Compound  Symmetry  Case  Theory  Remark  Result
a Si vacancy with added 3 H near the interface of SiO2 on Si(001) (model 2)  -  2.7 Å into the Si from interface 1  hybrid DFT (HSE06)  one site in one model  net spin moment (charge state 0) 1 μB; largest Hirshfeld spin of one atom, on Si (charge state 0) 0.44 μB
α-cristobalite SiO2(101) with 4.9 single silanols per nm²  -  band of the antisymmetric N-C stretch of CH3 bonded to N (the higher in wavenumber of 2 such; one mode per cell) at the reacting site after the step O-H* + SiMe2(NMe2)2 → O-SiMe(NMe2)2* + CH4, 1.6 nm² cell  r²SCAN+rVV10  not checked against measurements; the product may have lower forms  infrared intensity (per cell, field normal to the surface) 11 km/mol
amorphous Ga-Zn oxide (Ga:Zn = 2:1)  -  O atom (bonded to 2 Ga and 1 Zn; 3.94 Å from the defect) at interstitial H (charge -1; as a hydroxyl; nearest metals Zn at 2.3 Å, Ga at 2.4 Å, Ga at 2.5 Å, Zn at 2.6 Å and Ga at 3.3 Å)  DFT (r2SCAN)  such values missed their lab check; a learned potential made the glass; it may ionize in a larger cell; metals trap two of the electrons  quadrupole coupling C_Q of ¹⁷O 6.47 MHz; field-gradient asymmetry η 0.33
pristine C54 TiSi2(001)  -  surface Ti atom (bonded to 8 Si, and to N of the adsorbate; 0.1 Å above the adsorbate-free surface's top heavy atom) beside reacted ZrCp(NMe2)3 (split into C9H17N2Zr (on Si and Ti) and C2H6N (on Ti)), coverage 0.64 per nm²  r²SCAN on r²SCAN+rVV10 geometries  the thin slab distorts; the surface is metastable, as it has a lower form; other products may be lower  Bader charge of Ti (ground state) 1.40 e; Bader charge of Ti (with the core hole, counting its charge) 0.99 e
cubic Cu  #225  bismuth as a solute on the (100) face, unreconstructed, with the step along [011], on the vicinal (9 -1 1) surface with terraces 11.4 Å wide, one Bi per 7.6 Å of step  r²SCAN+rVV10 on rescaled PBEsol geometries  this method missed its lab check  binding energy to the step (from its best terrace site to its best step site, positive if it gathers at steps) 0.19 eV; change in the step energy per length (on moving the Bi from the terrace to the step) -25 meV/Å; log10 of the ratio of its best step site's occupancy to its best terrace site's (dilute Boltzmann estimate at 25 °C) 3.2; log10 of the ratio of its best step site's occupancy to its best terrace site's (dilute Boltzmann estimate at 200 °C) 2.0; log10 of the ratio of its best step site's occupancy to its best terrace site's (dilute Boltzmann estimate at 400 °C) 1.4
single Rh atom adsorbed at an A-type, square-microfaceted step of Pd(111)  -  -  DFT (PBEsol)  the same calculation in r2SCAN+rVV10 missed its lab check on metal adatoms; one such structure, met by chance  adsorption energy from the free atom, once it has entered or rearranged the surface -5.727 eV
pristine (110) facet of Ta  -  ordered monolayer of the amine C8H19N (R-NH2 → RNH2*, R = octyl), 4.35 molecules per nm², 1 per cell  rev-vdW-DF2  this kind of calculation missed its lab check  monolayer thickness (from the uncoated surface's top atom to the molecules', not counting H) 11.2 Å
amorphous indium zinc oxide with an atomic In:Zn ratio of 2:1  -  O atom (bonded to 2 In and 2 Zn at 1.97 to 2.11 Å), defect-free, quenched sample 7  LAK on r²SCAN geometries  such values missed their lab check; a learned potential made the glass; the sign means little, as η is near 1  quadrupole coupling C_Q of ¹⁷O -1.44 MHz
a-In–Ga–Zn–O with cation ratio In:Ga:Zn = 2:1:3  -  Zn atom (bonded to 5 O at 2.00 to 2.17 Å), defect-free, quenched sample 5  LAK on r²SCAN geometries  such values missed their lab check; a learned potential made the glass  quadrupole coupling C_Q of ⁶⁷Zn 18.0 MHz
bare TiN(100)  -  C atom (in C6H18N3Sn; bonded to 3 H and N; one of 6 alike) of the adsorbed product of the step Sn(NMe2)4 → Sn(NMe2)3* + NMe2*, coverage 0.86 per nm²  RPBE ΔSCF on r²SCAN+rVV10 geometries  its lab check passed, but had no case like this; the product may have lower forms; the hole is probably overscreened in this small cell  core-level C 1s binding energy (from the Fermi level, calibrated to one measured line) 286.24 eV
Ge  -  substitutional carbon atom paired with a substitutional nitrogen atom, net spin 1 μB at charge 0 and 0 μB at charge -1  r²SCAN + one-dimensional multiphonon theory with HSE06 coupling  from an extrapolated curve; other routes probably dominate; such values missed their lab check badly, and real capture can be far faster  direct multiphonon capture cross-section at 300 K (hole capture at charge -1) 4.8e-14 cm²
acid hydrolysis of the Si-O bond in the Si(CH2Cl)(CH3)2-OSiH3 cluster model of a silylated oxide or low-k film by H3O⁺ in aqueous solution  -  3 further explicit waters, etchant at 1 mol/L, direct path with no adduct  PBE0-D3(BJ)/SMD//B3LYP-D4  this method missed its lab check; probably too high, as the hydronium must stay beside the bond  Gibbs energy barrier at 25 °C (largest rise from the reactants or any minimum reached first) 101.2 kJ/mol; log10 of the Eyring rate per bond in s⁻¹ (25 °C, 1 mol/L of etchant) -4.9
hexagonal OZn  #186  wurtzite structure, in uniaxial strain normal to (0001), lateral lattice held  DFT (PBEsol)  -  true tensile stress (at 15% tensile strain) 22.0 GPa; true tensile stress (at 18% tensile strain) 11.4 GPa
GaN  -  iron at the gallium position paired with lithium at the gallium position, charge +1, spin 3, about Cs symmetry, nucleus: N with 1 Fe at 1.84 Å, 2 Ga at 1.96 Å and 1 Li at 2.04 Å, 1.84 Å from the atom with the most spin  hybrid DFT (HSE06)  may be spin-contaminated  net p spin on the atom (in its PAW sphere) -0.172 electrons
amorphous In-Ga-Zn oxide (In:Ga:Zn = 5:1:3)  -  O atom (bonded to 3 In; 2.71 Å from the defect) at an O vacancy holding two H (charge 0; as two H on metals; the missing O was bonded to 2 In and 2 Zn; nearest metals In at 2.1 Å, Zn at 2.3 Å, In at 2.4 Å, Zn at 2.6 Å and Zn at 3.7 Å)  HSE06 on r²SCAN geometries  such values missed their lab check; a learned potential made the glass  quadrupole coupling C_Q of ¹⁷O 4.61 MHz
otherwise hydrogen-covered (110) surface of silicon  -  reaction PH2* + H* → PH* + H2(g) (elimination from an adsorbed fragment; the group's H leaves with the other site's H) at two bonded surface atoms (Ge-PH2 and Ge-H), 1.25 nm² cell  rev-vdW-DF2//r²SCAN+rVV10  not checked against measurements; its electronic state is in doubt; the path's product lies well above the lowest  reverse barrier (from the adsorbed products) -0.06 eV